DFT results

formula  symmetry  case  theory  result  lab value
VSe  Cmcm  -  DFT-PBEsol  a 3.782 Å; cell length b 5.965 Å; lattice constant c 5.936 Å; density 6.444 g/cm³; ⟨d_NN⟩ 2.553 Å  -
beta-GaAlO3  C2/m  -1.5% uniaxial strain along [010]  DFT-PBE  a 12.38 Å; cell length b 2.981 Å; lattice constant c 5.763 Å; density 4.643 g/cm³; ⟨d_NN⟩ 1.816 Å; shortest Ga nearest-neighbour distance 1.946 Å  -
CsNiSnF7  #63  -  PBE+U  a 6.488 Å; cell length b 11.71 Å; lattice constant c 8.179 Å  -
ordered MoVS3.5Se0.5  #6  -1% uniaxial strain parallel to [001]  PBE+D3(BJ)  a 5.475 Å; cell length b 3.163 Å; lattice constant c 11.78 Å; density 4.863 g/cm³; ⟨d_NN⟩ 2.378 Å; shortest V nearest-neighbour distance 2.342 Å  -
Sc2O3  #160  -0.5% uniaxial strain parallel to [1-100]  DFT-PBEsol  a 3.376 Å; lattice constant c 18.25 Å; density 3.799 g/cm³; ⟨d_NN⟩ 2.039 Å; shortest Sc nearest-neighbour distance 1.963 Å; maximum first-shell Sc–neighbour separation r_max 2.243 Å  unstrained Sc2O3 (cubic, Ia-3): density = 3.864 g/cm³ (298 K)
rock-salt BaS  -  pressure: 1.5 GPa  DFT (r2SCAN)  a 6.355 Å; density 4.383 g/cm³; ⟨d_NN⟩ 3.178 Å; shortest S nearest-neighbour distance 3.178 Å; maximum first-shell S–neighbour separation r_max 3.178 Å; volumetric change -3.064 %  BaS (NaCl type, Fm-3m) at ambient pressure: a = 6.388 Å (294 K); BaS (cubic, Fm-3m) at ambient pressure: density = 4.25 g/cm³ (298 K)
ordered Sn0.5Ge0.5S0.5Se1.5  #156  under biaxial strain of -1.6% in the (0001) plane  r2SCAN+D3(BJ)  a 3.610 Å; lattice constant c 12.37 Å; density 5.473 g/cm³; ⟨d_NN⟩ 2.574 Å; shortest Se nearest-neighbour distance 2.557 Å; maximum first-shell Se–neighbour separation r_max 2.651 Å  -
ordered BaHf0.5Zr0.5P2  #99  under biaxial strain of -1% in the (001) plane  DFT-PBEsol  a 4.813 Å; lattice constant c 9.389 Å; density 5.103 g/cm³; ⟨d_NN⟩ 2.621 Å; shortest Zr nearest-neighbour distance 2.406 Å; maximum first-shell Zr–neighbour separation r_max 2.547 Å  -
Nb3Co3Ge2Si  #189  -  DFT-PBEsol  a 6.198 Å; lattice constant c 3.667 Å; density 8.561 g/cm³; ⟨d_NN⟩ 2.440 Å; shortest Co nearest-neighbour distance 2.353 Å; maximum first-shell Co–neighbour separation r_max 2.890 Å  -
MgCoGa3O7  #67  -  PBE+U  a 9.348 Å; cell length b 13.53 Å; lattice constant c 4.996 Å  -
Ge2SiN4  Imma  -3% biaxial strain in the (001) plane  DFT-PBE  a 5.564 Å; cell length b 5.592 Å; lattice constant c 8.338 Å; density 5.873 g/cm³; ⟨d_NN⟩ 1.886 Å; shortest Ge nearest-neighbour distance 1.867 Å  -
ordered Mg0.25Hg0.75  #221  -  DFT (r2SCAN)  a 4.478 Å; density 11.58 g/cm³; ⟨d_NN⟩ 3.167 Å  -